| crystal | space group | case | method | remark | result |
|---|---|---|---|---|---|
| CdCu<sub>2</sub>GeTe<sub>4</sub> | I-4 | biaxial ε<sub>∥</sub> = -1.5%, (001) plane | r²SCAN | - | energy relative to the unstrained structure 2.683 meV/atom; mean in-plane stress (negative in compression) -0.976 GPa |
| cobalt iron nickel sulfide (Co<sub>2</sub>FeNiS<sub>6</sub>) | R3 | +0.75% uniaxial deformation along [0001] | SevenNet-l3i5 (machine-learned potential) | - | energy relative to the unstrained structure 0.086 meV/atom; axial stress under uniaxial loading (tensile positive) 0.275 GPa |
| intermetallic Ti<sub>4</sub>CoAl<sub>3</sub> | Cm | biaxial ε<sub>∥</sub> = +1%, (001) plane | PET-OMat-S (machine-learned potential) | - | energy relative to the unstrained structure 1.404 meV/atom; mean in-plane stress (negative in compression) 1.469 GPa |
| ordered Sn<sub>0.4</sub>Ge<sub>0.6</sub>Se | Immm | biaxial ε<sub>∥</sub> = -1.5%, (001) plane | r²SCAN | - | energy relative to the unstrained structure 4.437 meV/atom; mean in-plane stress (negative in compression) -1.905 GPa |
| palladium nickel indium antimonide (PdNi<sub>2</sub>InSb) | P3m1 | ε<sub>biax</sub> = +3% in the (0001) plane, all other strains zero | MACE-MPA-0 (machine-learned potential) | - | energy relative to the unstrained structure 24.13 meV/atom; mean in-plane stress (negative in compression) 7.017 GPa |
| lanthanum silver antimonide (LaAg<sub>3</sub>Sb<sub>2</sub>) | P-3m1 | +1.12% shear deformation between [1-100] and [11-20] | r²SCAN | - | energy relative to the unstrained structure 0.388 meV/atom; shearing stress (τ) 0.458 GPa |
| Sc2ZrTiCo4 | P4/mmm | +2.4% biaxial strain in the (100) plane | MACE-MPA-0 (machine-learned potential) | - | energy relative to the unstrained structure 9.710 meV/atom; mean in-plane stress (negative in compression) 4.178 GPa |
| intermetallic Ti<sub>4</sub>IrCo | P4/mmm | +1.2% shear deformation between [100] and [001] | SevenNet-0 (machine-learned potential) | - | energy relative to the unstrained structure 0.316 meV/atom; shearing stress (τ) 0.565 GPa |
| vanadium cobalt germanide (VCo<sub>6</sub>Ge) | P4/mmm | biaxial ε<sub>∥</sub> = -1%, (001) plane | PET-OMat-S (machine-learned potential) | - | energy relative to the unstrained structure 1.429 meV/atom; mean in-plane stress (negative in compression) -2.063 GPa |
| molybdenum selenide (MoSe<sub>2</sub>) | P2<sub>1</sub>/m | biaxial ε<sub>∥</sub> = -2.4%, (001) plane | r2SCAN+D3(BJ) | - | energy relative to the unstrained structure 16.68 meV/atom; mean in-plane stress (negative in compression) -5.253 GPa |
| iron indium antimonide (Fe<sub>6</sub>InSb) | P4/mmm | biaxial ε<sub>∥</sub> = +1.2%, (001) plane | HSE12 | doubtful | energy relative to the unstrained structure 1.091 meV/atom; mean in-plane stress (negative in compression) 0.950 GPa |
| titanium vanadium chromium carbide (TiV<sub>2</sub>CrC<sub>4</sub>) | R3m | biaxial ε<sub>∥</sub> = +1.5%, (0001) plane | GFN1-xTB (tight binding) | - | energy relative to the unstrained structure 4.456 meV/atom; mean in-plane stress (negative in compression) 5.656 GPa |
| scheelite-type VYO<sub>4</sub> | I4<sub>1</sub>/a | -1.5% uniaxial deformation along [001] | SevenNet-0 (machine-learned potential) | - | energy relative to the unstrained structure 1.247 meV/atom; axial stress under uniaxial loading (tensile positive) -2.179 GPa |
| intermetallic EuCa<sub>6</sub> | R-3 | biaxial ε<sub>∥</sub> = -1.2%, (0001) plane | PET-OMat-S (machine-learned potential) | - | energy relative to the unstrained structure 1.467 meV/atom; mean in-plane stress (negative in compression) -0.475 GPa |
| Al<sub>2</sub>GaPAs<sub>2</sub> | Imm2 | biaxial ε<sub>∥</sub> = -1%, (100) plane | GFN1-xTB (tight binding) | - | energy relative to the unstrained structure 1.764 meV/atom; mean in-plane stress (negative in compression) -1.289 GPa |
| intermetallic NbRu<sub>2</sub>Ni | P4/mmm | biaxial ε<sub>∥</sub> = -1.2%, (100) plane | SevenNet-0 (machine-learned potential) | - | energy relative to the unstrained structure 2.184 meV/atom; mean in-plane stress (negative in compression) -2.094 GPa |
| Pd | Fm-3m | +1.5% biaxial strain in the (111) plane | MEAM (force field) | - | energy relative to the unstrained structure 5.353 meV/atom; mean in-plane stress (negative in compression) 3.688 GPa |
| intermetallic TiWMn | I4mm | biaxial ε<sub>∥</sub> = -1%, (110) plane | SevenNet-0 (machine-learned potential) | doubtful: it relaxed to a cell whose proportions differ from the given one's by over 8% | energy relative to the unstrained structure 2.214 meV/atom; mean in-plane stress (negative in compression) -2.476 GPa |
| hafnium titanium palladium phosphide (Hf<sub>2</sub>TiPd<sub>4</sub>P<sub>4</sub>) | Pm | -2.25% uniaxial deformation along [001] | r²SCAN | - | energy relative to the unstrained structure 5.787 meV/atom; axial stress under uniaxial loading (tensile positive) -5.117 GPa |
| In5As3S3 | Pmm2 | +3.6% biaxial strain in the (010) plane | r²SCAN | - | energy relative to the unstrained structure 18.18 meV/atom; mean in-plane stress (negative in compression) 2.772 GPa |
| α-GeTe | R3m | +4.5% shear deformation between [1-100] and [11-20] | MACE-MPA-0 (machine-learned potential) | - | energy relative to the unstrained structure 4.722 meV/atom; shearing stress (τ) 1.174 GPa |
| barium lead titanium oxide (Ba<sub>2</sub>PbTiO<sub>6</sub>) | Fm-3m | biaxial ε<sub>∥</sub> = +1%, (001) plane | PBEsol | - | energy relative to the unstrained structure 2.317 meV/atom; mean in-plane stress (negative in compression) 2.835 GPa |
| Hg<sub>6</sub>TeS<sub>3</sub>Se<sub>2</sub> | - | nanosheet, strained +0.8% along both in-plane axes | PBEsol | - | energy relative to the unstrained structure 0.419 meV/atom; avg. in-plane σ<sub>2D</sub> (tension > 0) 0.342 N/m |
| cadmium mercury zinc telluride (CdHg<sub>3</sub>Zn<sub>3</sub>Te<sub>7</sub>) | R3m | biaxial ε<sub>∥</sub> = +2.4%, (0001) plane | Stillinger-Weber (force field) | - | energy relative to the unstrained structure 9.467 meV/atom; mean in-plane stress (negative in compression) 1.974 GPa |